{"formula": "intermetallic ZrPtCuSn", "sg": "F-43m, cubic", "xc": "GGA-PBEsol", "lowest optical phonon frequency at Γ (imaginary shown as negative) [cm^-1]": 94.51}
{"formula": "ordered Mo0.75W0.25N", "sg": "P-6m2, hexagonal", "case": "-1.6% uniaxial strain along [11-20]", "xc": "r²SCAN", "lowest optical phonon frequency at Γ (imaginary shown as negative) [cm^-1]": 112.0}
{"formula": "GaAl3N3P", "sg": "Amm2, orthorhombic", "xc": "GGA-PBEsol", "lowest optical phonon frequency at Γ (imaginary shown as negative) [cm^-1]": 92.31}
{"formula": "Cd2Zn3S3Te2", "sg": "R3m", "xc": "PET-MAD-S 1.6 (machine-learned potential)", "lowest optical phonon frequency at Γ (imaginary shown as negative) [cm^-1]": 27.76}
{"formula": "ordered RbSnP0.5Sb0.5", "sg": "P3m1, trigonal", "xc": "GGA-PBEsol", "lowest optical phonon frequency at Γ (imaginary shown as negative) [cm^-1]": 35.24}
{"formula": "BaSi2 (barium silicide)", "sg": "P4332, cubic", "xc": "GGA-PBEsol", "lowest optical phonon frequency at Γ (imaginary shown as negative) [cm^-1]": 54.51}
{"formula": "D022 vanadium trialuminide", "sg": "I4/mmm, tetragonal", "xc": "HISS", "lowest optical phonon frequency at Γ (imaginary shown as negative) [cm^-1]": 235.4}
{"formula": "In2AlAsSb2", "sg": "P3m1", "case": "+2% biaxial strain in the (0001) plane, other dimensions held", "xc": "r²SCAN", "lowest optical phonon frequency at Γ (imaginary shown as negative) [cm^-1]": 26.39}
{"formula": "ZrRu2In", "sg": "Fm-3m", "xc": "GGA-PBEsol", "lowest optical phonon frequency at Γ (imaginary shown as negative) [cm^-1]": 150.7, "conduction-electron mean free path at 300 K [nm]": 4.197}
{"formula": "ilmenite-type MgGeO3", "sg": "R-3", "xc": "GGA-PBEsol", "lowest optical phonon frequency at Γ (imaginary shown as negative) [cm^-1]": 197.3, "isotropic average of the lattice thermal conductivity tensor at 300 K [W/(m·K)]": 15.33, "in-plane (⊥ c) lattice thermal conductivity at 300 K [W/(m·K)]": 16.45, "κph ∥ c at 300 K [W/(m·K)]": 13.08, "orientation-averaged phonon thermal conductivity at 300 K for isotopically pure material [W/(m·K)]": 15.71}
{"formula": "CsRbCa2As2", "sg": "P4mm", "xc": "MACE-MPA-0 (machine-learned potential)", "lowest optical phonon frequency at Γ (imaginary shown as negative) [cm^-1]": 52.44}
{"formula": "intermetallic SrPt2Cu3", "sg": "P6/mmm, hexagonal", "xc": "HSE06", "lowest optical phonon frequency at Γ (imaginary shown as negative) [cm^-1]": 70.73}
{"formula": "intermetallic SrPdIn", "sg": "C2/m, monoclinic", "xc": "PET-OMat-S (machine-learned potential)", "lowest optical phonon frequency at Γ (imaginary shown as negative) [cm^-1]": 66.08}
{"formula": "Be2Cd3S3Se2", "sg": "R3m", "xc": "GGA-PBEsol", "lowest optical phonon frequency at Γ (imaginary shown as negative) [cm^-1]": 21.89}
{"formula": "intermetallic Ta2V3", "sg": "Fmmm, orthorhombic", "case": "at 8 GPa", "xc": "HSE06", "lowest optical phonon frequency at Γ (imaginary shown as negative) [cm^-1]": 55.44}
{"formula": "Ta2NbCN2", "sg": "Pm, monoclinic", "xc": "PET-OMAD-S (machine-learned potential)", "lowest optical phonon frequency at Γ (imaginary shown as negative) [cm^-1]": 137.6}
{"formula": "intermetallic Ti4PtLi", "sg": "P4/mmm, tetragonal", "xc": "HSE06", "remark": "doubtful: it relaxed to a cell whose proportions differ from the given one's by over 8%", "lowest optical phonon frequency at Γ (imaginary shown as negative) [cm^-1]": 82.72}
{"formula": "ordered In0.25Al0.75As0.5Sb0.5", "sg": "R3m, rhombohedral", "case": "+3% biaxial strain in the (0001) plane, other dimensions held", "xc": "PET-OMAD-S (machine-learned potential)", "lowest optical phonon frequency at Γ (imaginary shown as negative) [cm^-1]": 41.39}
{"formula": "SnPb2CGe2", "sg": "I-4m2", "xc": "MACE-MPA-0 (machine-learned potential)", "lowest optical phonon frequency at Γ (imaginary shown as negative) [cm^-1]": 47.87}
{"formula": "hafnium telluride (HfTe)", "sg": "I41md, tetragonal", "xc": "MACE-MPA-0 (machine-learned potential)", "lowest optical phonon frequency at Γ (imaginary shown as negative) [cm^-1]": 85.14}
{"formula": "ordered Mg0.25Zn0.75S0.5Te0.5", "sg": "R3m, rhombohedral", "xc": "PET-OMAD-S+D3(BJ) (machine-learned potential)", "lowest optical phonon frequency at Γ (imaginary shown as negative) [cm^-1]": 23.76, "isotropic average of the lattice thermal conductivity tensor at 300 K [W/(m·K)]": 3.064, "in-plane (⊥ c) lattice thermal conductivity at 300 K [W/(m·K)]": 3.829, "κph ∥ c at 300 K [W/(m·K)]": 1.534, "orientation-averaged phonon thermal conductivity at 300 K for isotopically pure material [W/(m·K)]": 3.131}
{"formula": "Ga3BP4", "sg": "Pmm2", "xc": "r²SCAN", "lowest optical phonon frequency at Γ (imaginary shown as negative) [cm^-1]": 102.2, "isotropic average of the lattice thermal conductivity tensor at 300 K [W/(m·K)]": 40.93, "orientation-averaged phonon thermal conductivity at 300 K for isotopically pure material [W/(m·K)]": 42.78}
{"formula": "Na2GeBr2Cl2", "sg": "Cmmm", "case": "+3% uniaxial strain along [010], other dimensions held", "xc": "GGA-PBEsol", "lowest optical phonon frequency at Γ (imaginary shown as negative) [cm^-1]": 39.23, "direction-averaged optical dielectric constant": 3.598, "long-wavelength index of refraction (isotropic average)": 1.897}
{"formula": "ordered Ga0.2Al0.8N", "sg": "I4/m, tetragonal", "case": "+0.5% uniaxial strain along [001]", "xc": "r²SCAN", "lowest optical phonon frequency at Γ (imaginary shown as negative) [cm^-1]": 251.7, "isotropic average of the lattice thermal conductivity tensor at 300 K [W/(m·K)]": 29.23, "in-plane (⊥ c) lattice thermal conductivity at 300 K [W/(m·K)]": 29.77, "κph ∥ c at 300 K [W/(m·K)]": 28.14, "orientation-averaged phonon thermal conductivity at 300 K for isotopically pure material [W/(m·K)]": 29.43}